First-principles data

At the RPBE-D3//r2SCAN+rVV10 level, SiH3(NiPr2) adsorbed on fluorinated rutile SnO2(110), with 4.7 terminal F and 4.7 bridging F per nm² (coverage 0.78 per nm², reacted: its Si on 2 F, rearranged, and in the adsorbate 1 Si-H bond opened and 1 N-H bond formed) (remark: not checked against measurements; electrons probably enter the slab's conduction band, so it's sensitive to the cell and method; depends on the slab's thickness; other products may be lower) shows a reactive adsorption energy from the gas (negative if exothermic) of -3.49 eV.
At the RPBE-D3//r2SCAN+rVV10 level, CF2 adsorbed on bare α-Al2O3(1-102) (coverage 0.82 per nm², reacted: split into CF (on Al and O) and F (on Al), 1 C-F bond opened) (remark: not checked against measurements; other products may be lower) shows a reactive adsorption energy from the gas (negative if exothermic) of -3.42 eV.